Simulation summary

Task: estimate the r2SCAN result for interphase-boundary diffusion of Zr along coincidence-matched Cu(111)/Al-terminated α-Al2O3(0001) (13:4 heterointerface supercell, azimuthal angle 13.9°, misfit strain of -4.2% and -4.2% accommodated in Al2O3) (remark: this method missed its lab check; an idealized interface; the cell's two interfaces act on each other across the thin layer).
Answer: migration barrier of the pair of substitutional Zr and a vacancy on Cu sites (along [-101]) 2.87 eV and migration barrier of the pair of substitutional Zr and a vacancy on Cu sites (along [1-21]) 2.87 eV